DFT results

With WC, we obtain for the (010) surface of Mg2CdZnO4 (space group Cm) (8.4 Å film) an ionization potential of 5.46 eV.
Calculations on ordered NbWS2.5Se1.5 (space group Pm) with PBE (remark: doubtful: the average over energy may be far from the value at the Fermi level itself, and can even change the other way) yield a density of states within about 0.4 eV of the Fermi level of 0.361 states/eV per atom.
With PBEsol, we obtain for ordered In0.6Ga0.2Al0.2As (space group R3m) an energy of formation of -0.24 eV per atom.
Calculations on the neutral Hf_Ti defect in Hf2TiS6 (space group P-3m1) (pure-element reservoirs, 36-atom supercell) with PBE+D3(BJ) yield a defect formation energy of -1.01 eV.
Calculations on Mn8Ru4SiGe3 (space group P-43m) with PBEsol (remark: doubtful) yield a net moment of 0.50 μB per atom.
With rSCAN, we obtain for the (0001) surface of hcp Rh (space group P63/mmc) (10.8 Å film) (remark: doubtful: it includes the strain energy of another functional's geometry) a surface energy of 2.09 J/m².
With MACE-MPA-0+D3(BJ) (machine-learned potential), we obtain for the neutral Va_O defect (site 1 of 4) in ordered LuTa0.5Nb0.5O4 (space group P2) (pure-element reservoirs, 24-atom supercell) a defect formation energy of 6.19 eV.
Calculations on ordered Mg0.2Hg0.2Zn0.6S (space group Cm) with PBEsol yield a calculated widest gap near the Fermi level of 0.944 eV and a calculated gap between filled and empty levels of 0.944 eV.
Calculations on a neutral Ge-on-W antisite (site 1 of 2) in W2GeSiO8 (space group Pmmm) (36-atom cell) with PBE yield a density of states within about 0.4 eV of the Fermi level of 0.233 states/eV per atom.
With WC, we obtain for the Fe_Co defect in delafossite PtCoO2 (sublattice concentration 1/7) (remark: doubtful: it includes the strain energy of another functional's geometry) a substitution energy of -0.07 eV.
Calculations on a two-dimensional crystal of litharge (PbO) (1L) with LDA yield a calculated band gap of 2.57 eV. Experiment gives bulk PbO (α, P4/nmm) a band gap of 1.96 eV (direct).
Calculations on a (11-20)-oriented surface of GaSe (space group P6_3/mmc) (3.8 Å thick film) with PBE yield a surface energy of 0.15 J/m².